Calculated properties

With r2SCAN, we obtain for Ni<sub>2</sub>HfO<sub>4</sub> (space group I4<sub>1</sub>/a) a shear modulus of 100 GPa and a Young's modulus of 264 GPa.
Calculations on MgPtSi (space group Pnma) with r2SCAN yield a shear modulus of 44 GPa and a Young's modulus of 118 GPa.
Calculations on SrThZn<sub>4</sub>Ge<sub>4</sub> (space group P4/mmm) with r2SCAN+rVV10 yield a shear modulus of 27 GPa and a Young's modulus of 72 GPa.
Calculations on Mg<sub>4</sub>Pd (space group P4/nbm) with PBE yield a shear modulus of 12 GPa and a Young's modulus of 32 GPa.
With r2SCAN, we obtain for 1T-LiTiS<sub>2</sub> a shear modulus of 48 GPa and a Young's modulus of 113 GPa.
With r2SCAN, we obtain for MgZrCu<sub>2</sub> (space group Fm-3m) a shear modulus of 52.6 GPa and a Young's modulus of 136 GPa.
With r2SCAN, we obtain for LiNbO2 (space group P63/mmc) a shear modulus of 111 GPa and a Young's modulus of 273 GPa.
With r2SCAN, we obtain for Sc6ZnGaO2 (space group Fm-3m) a shear modulus of 81 GPa and a Young's modulus of 195 GPa.
With r2SCAN, we obtain for Pd<sub>5</sub>CdSe (space group P4/mmm) a shear modulus of 46 GPa and a Young's modulus of 126 GPa.
With r2SCAN, we obtain for BeTi(PO<sub>4</sub>)<sub>2</sub> (space group C2) a shear modulus of 25.8 GPa and a Young's modulus of 44 GPa.
With r2SCAN, we obtain for ZrPdP (space group P6<sub>3</sub>/mmc) a shear modulus of 52 GPa and a Young's modulus of 141 GPa.
Calculations on orthorhombic FeSe<sub>2</sub> with PBE yield a shear modulus of 93 GPa and a Young's modulus of 221 GPa.
With r2SCAN, we obtain for Co<sub>5</sub>Ni<sub>3</sub>B<sub>7</sub> (space group Pmm2) a shear modulus of 136.5 GPa and a Young's modulus of 352 GPa.
With r2SCAN, we obtain for PtAu<sub>7</sub>In<sub>2</sub> (space group Pm) a shear modulus of 23 GPa and a Young's modulus of 67 GPa.
Calculations on cadmoindite (CdIn<sub>2</sub>S<sub>4</sub>) with r2SCAN+rVV10 yield a shear modulus of 24 GPa and a Young's modulus of 65.2 GPa.
With r2SCAN, we obtain for shandite-type Co<sub>3</sub>Sn<sub>2</sub>S<sub>2</sub> a shear modulus of 63 GPa and a Young's modulus of 160 GPa.
Calculations on Ta10W5Re3Sn2 (space group R-3m) with r2SCAN yield a shear modulus of 111 GPa and a Young's modulus of 288 GPa.
With PBE, we obtain for Mn3Fe (space group P63/mmc) (no spin) a shear modulus of 145 GPa and a Young's modulus of 372 GPa.
With r2SCAN, we obtain for VAl (space group Cmmm) a shear modulus of 82 GPa and a Young's modulus of 199 GPa.
With r2SCAN, we obtain for V<sub>3</sub>SiN (space group Cmcm) a shear modulus of 119 GPa and a Young's modulus of 307 GPa.
With r2SCAN, we obtain for Gd2MgPd2 (space group P4/mbm) a shear modulus of 26 GPa and a Young's modulus of 70 GPa.
Calculations on Zr<sub>3</sub>Tl (space group Pm-3n) with r2SCAN yield a shear modulus of 55 GPa and a Young's modulus of 141 GPa.
Calculations on Ta<sub>3</sub>Cr<sub>3</sub>BP<sub>2</sub> (space group P-62m) with r2SCAN yield a shear modulus of 158.1 GPa and a Young's modulus of 396 GPa.
With r2SCAN, we obtain for MoMn<sub>2</sub>Al<sub>2</sub>Si<sub>4</sub> (space group C222) a shear modulus of 136.9 GPa and a Young's modulus of 332 GPa.